First-principles data

At the HSE06 level, Zn and Zr co-doped wurtzite Al0.75Sc0.25N (8.33% and 8.33% of cation sites, respectively) (zero stress, one Al28Sc12Zr4Zn4N48 special quasirandom structure (SQS)) shows an ε_⊥(0) relative to c at fixed strain of 9.83 and a static k value along c at fixed strain of 14.21.
According to HSE06, Mg/Zr co-substituted wurtzite-type AlN with cation fractions x_Mg = 25% and x_Zr = 25% and the dopants segregated into completely filled [0001] columns (variable-cell relaxation to zero stress, Al24Mg12Zr12N48 supercell) has an ε_⊥(0) relative to c at fixed strain of 9.57 and a static k value along c at fixed strain of 17.20.
At the PBEsol level, wurtzite ZnO with La on 12.5% of the cation sites and compensating vacancies on 6.25% of the cation sites (stress-free, one quasi-random Zn39La6O48 cell) (remark: not checked against measurements) shows an ε_⊥(0) relative to c at fixed strain of 13.42 and a static k value along c at fixed strain of 13.51.
At the r2SCAN+rVV10 level, wurtzite GaN with Gd on 4.17% of the cation sites (stress-free, one quasi-random Ga46Gd2N48 cell) (remark: not checked against measurements) shows an ε_⊥(0) relative to c at fixed strain of 9.89 and a static k value along c at fixed strain of 10.99.